InCl₂Br (Cm) / HSE06+D3 / theoretical band gap 4.36 eV